V5Re6Si (Cmmm) / DFT-PBEsol / cell volume per atom: 13.5 Å³/atom